Calculated properties

Crystal, Space group, Case, Method, Remark, Result
rhombohedral Ca2NCl (calcium nitride chloride), "R-3m, No. 166", sheared by +3% between the [1-100] and [11-20] axes, PET-OMat-S (machine-learned potential), -, energy relative to the unstrained structure 2.449 meV/atom; shear component of the stress tensor 1.343 GPa
BiAsSe3, R3m, -, r²SCAN+D4, -, calculated bandgap energy 0.61 eV
C8H26Al2N4, P-1, at 4.5 GPa, DFT-LDA, -, hole eff. mass (directional harmonic avg.) 3.073 m0
cubic ScSn2TaO6, "Fm-3m, No. 225", -, SCAN, -, calculated bandgap energy 2.20 eV
rhombohedral TiIn2AlO6, "R3, No. 146", "+2% biaxial strain in (0001), no Poisson relaxation", DFT (PBEsol), -, calculated bandgap energy 0.00 eV
trigonal Hf5SSe4Te5, "P3m1, No. 156", -, r²SCAN+rVV10, -, volume per atom 27.6 Å³ per atom
trigonal Li2PbF6 (lithium hexafluoroplumbate), "P-31m, No. 162", -, DFT (PBEsol), without LO-TO splitting, highest-frequency Γ mode without LO–TO splitting 494 cm-1
rhombohedral Ti3S2SeTe3, "R3, No. 146", -, r²SCAN+D3(BJ), -, mass density 5.223 g cm⁻³; nearest-neighbor distance averaged over all atoms 2.538 Å; a-axis length 6.245 Å; unit-cell parameter c 18.91 Å; mean distance between the titanium site and the 6 closest atoms 2.614 Å